Computed values

r²SCAN run on ReO2 [Pbcn] finished: magnetic moment per atom = 0.00 μB per atom